First-principles data

WSeTe (No. 58) by PET-OMAD-S (machine-learned potential) (remark: doubtful: it includes the strain energy of another functional's geometry) => formation enthalpy -0.31 eV/atom
ScNiZn2 (Fm-3m) by PBEsol => formation enthalpy -0.33 eV/atom